DFT results

DFT-HSE06 gives a (110)-oriented YMoN₃ surface [P2₁/m, monoclinic] (t_film = 8.9 Å) an E_vac − E_VBM of 5.98 eV.

rev-vdW-DF2 predicts that the (110) surface of HfPdAgAl [F-43m] (11.4 Å film) has a specific surface energy of 1.61 J/m^2.